First-principles data

formula & symmetry & theory & mean density of states in a window of roughly ±0.2 eV centred on E_F [states/eV per atom] & G_VRH [GPa] & Hill Young's modulus E_H [GPa] & elastic tensor component C11 [GPa] & elastic tensor component C12 [GPa] & elastic tensor component C13 [GPa] \\
\hline
LaTaSi3 & P63/mmc & PBEsol & 0.436 & 85.94 & 211.0 & 252.2 & 82.63 & 65.92 \\